First-principles data

1. orthorhombic intermetallic Ca₂MnIr₂ (Immm, orthorhombic): r2SCAN meta-GGA ρ × λ (worst axis) 37.9 ×10⁻¹⁶ Ω m², transport spin polarization 8 %
2. rhombohedral intermetallic Ti₇V₆ (R3̄m, rhombohedral): r2SCAN meta-GGA Ti 3d projected DOS at the Fermi level (states/eV per Ti atom) 1.38, V 3d projected DOS at the Fermi level (states/eV per V atom) 1.23